Simulation summary

HSE predicts that Tiᵢ in diamond cubic Si (Fd-3m) (charge +2, spin 1, about C3v symmetry, nucleus: Si with 4 Si at 2.35 to 2.36 Å, 5.95 Å from the atom with the most spin, mean of 3 alike) has an atomic spin population (Voronoi partitioning) of 0.003 electrons, a spin-up minus spin-down s occupation in the atom's PAW sphere of 0.001 electrons and a net p-electron spin within the atom's projector augmented-wave sphere of 0.001 electrons. PW6B95-D3(BJ)//ωB97X-D3(BJ) predicts that the post-reaction complex for the gas-phase silyl transfer AlCl₃ + SiH₄ → Al(SiH₃)Cl₂ + HCl (singlet spin state) (remark: not checked against measurements) has a H − H(separated reactants) at 298 K of 107.5 kJ/mol. r2SCAN-D4/SMD//B3LYP-D4 with 12 explicit outer waters gives Ge(H₃SiO₄)(OH)₃(aq) + H₂O = Ge(H₃SiO₄)(OH)₄⁻ + H⁺ (ligand, in any protonation state: silicate) (remark: the same calculation in ωB97M-V/SMD missed its lab check; the method's mean absolute error on like measurements is 2.6 log units) an ionisation constant pKa at 25 °C of 7.2. r2SCAN+rVV10 gives wurtzite AlN co-doped with Zn (16.7% of cation sites) and Hf (16.7% of cation sites) ((0001) film, -2% biaxial strain, one Al₃₂Zn₈Hf₈N₄₈ SQS, single-domain) a clamped-ion piezoelectric coefficient e33 of -0.71 C/m2, an ionic contribution to the piezoelectric coefficient e33 of 2.34 C/m2 and a clamped-ion elastic modulus C33 of 450 GPa.